Computed values

| crystal | space group | system | functional | remark | energy of formation [eV] |
|---|---|---|---|---|---|
| beta-trisilicon tetranitride | P63/m | V_N× (site 2 of 2), 28-atom cell, Si-rich | LDA | - | 3.38 |
| TaWMo2N4 | P2/m | V_Mo× (site 1 of 2), 32-atom cell, from the pure elements | GGA-PBEsol | - | 0.72 |
| PtSeS | P3m1 | O_i×, 36-atom cell, from the pure elements | r²SCAN+D3(BJ) | - | -0.04 |
| Sn4GeSeTe4 | Cm | Ge_Te× (site 3 of 4), 30-atom cell, from the pure elements | MACE-MPA-0 (machine-learned potential) | - | 1.27 |
| niobium(IV) sulfide (NbS2) | - | S_Nb× in a sheet, 36-atom cell, S-rich | GGA-PBE | - | 1.14 |
| FeSi-type RuSi | P213 | neutral Si vacancy, 32-atom cell, Si-rich | r²SCAN | doubtful: it includes the strain energy of another functional's geometry | 2.70 |
| PbSnS2 | Amm2 | V_S× (5-fold site), 24-atom cell, from the pure elements | rVV10 | - | 2.23 |
| GaAl3As3Sb | R3m | As_Al×, 32-atom cell, from the pure elements | GGA-PBE | doubtful: it includes the strain energy of another functional's geometry | 2.05 |